Simulation summary

PtSnTe (Pca2_1, No. 29) was studied in r2SCAN, where its K/G equals 1.76, its longitudinal sound velocity equals 4.22 km s⁻¹, its v_t equals 2.40 km s⁻¹, its average sound speed v_avg equals 2.67 km s⁻¹, its Debye temperature θ_D equals 278 K and its theoretical minimum κ_L equals 0.61 W/m-K.